hexagonal Mo₂P₃ (P-6m2, no. 187)
functional: WC
density of states within about 0.2 eV of the Fermi level: 0.222 states/eV per atom

tetragonal HgCdSn₂Sb₄ (I-4, no. 82)
functional: DFT (PBEsol)
density of states within about 0.2 eV of the Fermi level: 0.045 states/eV per atom

tetragonal Rh₂PdZn₃ (P4/mmm, no. 123), (100) biaxial strain, ε = +1%
functional: DFT (PBEsol)
density of states within about 0.2 eV of the Fermi level: 0.429 states/eV per atom
energy relative to the unstrained cell: 1.688 meV/atom
mean in-plane stress, positive in tension: 2.037 GPa

rhombohedral Ba₂CoAl (R3m, no. 160)
functional: DFT (PBEsol)
density of states within about 0.2 eV of the Fermi level: 1.100 states/eV per atom
mean Fermi velocity: 2.140 10⁵ m/s
shear modulus (Hill average): 3.53 GPa
Young's modulus (Hill average): 9.92 GPa
elastic constant C11: 34.85 GPa
elastic constant C12: 29.35 GPa

orthorhombic VPd (Pmma, no. 51)
functional: HISS
density of states within about 0.2 eV of the Fermi level: 0.824 states/eV per atom
mean Fermi velocity: 4.393 10⁵ m/s

orthorhombic Mn₅Fe (Cmmm, no. 65)
functional: DFT-LDA
remark: doubtful: the run may have ended in a false, metastable or unconverged electronic or spin state
density of states within about 0.2 eV of the Fermi level: 1.614 states/eV per atom
largest spin moment on one atom: 0.010 μB

CsCl-type CaPd (Pm-3m)
functional: DFT-LDA
density of states within about 0.2 eV of the Fermi level: 0.392 states/eV per atom

AgCu2AuSn2 (I4mm), +5.4% shear strain between [110] and [001]
functional: MS0
density of states within about 0.2 eV of the Fermi level: 0.304 states/eV per atom

PdNiP (P-62m)
functional: LDA+SOC
density of states within about 0.2 eV of the Fermi level: 0.645 states/eV per atom

GeSbTe3 (R3m), -2.4% uniaxial strain along [1-100]
functional: r2SCAN meta-GGA
density of states within about 0.2 eV of the Fermi level: 0.441 states/eV per atom

tetragonal TaZnBi (I4/mmm, no. 139)
functional: mBEEF
density of states within about 0.2 eV of the Fermi level: 0.331 states/eV per atom

Sr2Pd2Ag (Immm), +2.25% shear strain between [010] and [100]
functional: r2SCAN meta-GGA
density of states within about 0.2 eV of the Fermi level: 0.307 states/eV per atom
energy relative to the unstrained cell: 1.347 meV/atom
shear stress: 0.786 GPa